We ran GGA-PBEsol on rhombohedral ordered Si0.5Ge0.25Sn0.25 (space group R3m) and found that its a is 4.064 Å and its unit cell dimension c is 20.10 Å.
We ran GGA-PBEsol on trigonal ordered Cd0.5Zn0.5S (space group P3m1) and found that its a is 3.932 Å, its unit cell dimension c is 6.518 Å, its volumetric mass density is 4.602 g cm⁻³, its mean nearest-neighbor separation is 2.371 Å and its separation of the closest pair of atoms is 2.315 Å.
We ran GGA-PBEsol on bismuth on the lutetium site in rhombohedral LuNaS2 (space group R-3m) (1 in 7) and found that its a is 3.880 Å, its unit cell dimension c is 19.79 Å, its mean distance between the dopant and its 6 nearest neighbours is 2.781 Å and its relative change in volume per atom is 1.678 %.
We ran GGA-PBEsol on carbon on the phosphorus site (site 3 of 6) in trigonal Al5InP6 (space group P3m1) (4.17% C) and found that its a is 3.875 Å, its unit cell dimension c is 19.13 Å, its mean distance between the dopant and its 4 nearest neighbours is 2.018 Å and its relative change in volume per atom is -2.364 %.
When Al substituting for Ga (6-fold site) in InGaSb2 (space group Cm) (1 in 8) is calculated with r²SCAN, the a is 6.568 Å, the cell length b is 5.557 Å, the unit cell dimension c is 11.20 Å, the mean distance between the dopant and its 6 nearest neighbours is 2.909 Å and the relative change in volume per atom is -0.012 %.
When Sn (space group Fm-3m) is calculated with GGA-PBE, the a is 4.829 Å.
When zinc on the lithium site in orthorhombic AlLiO2 (space group Pna21) (1 in 8) is calculated with GGA-PBEsol, the a is 5.316 Å, the cell length b is 6.329 Å, the unit cell dimension c is 4.960 Å, the mean distance between the dopant and its 4 nearest neighbours is 2.084 Å and the relative change in volume per atom is 3.033 %.
When tetragonal GaAl2N3 (space group I4/mmm) is calculated with GGA-PBEsol, the a is 2.903 Å and the unit cell dimension c is 12.34 Å.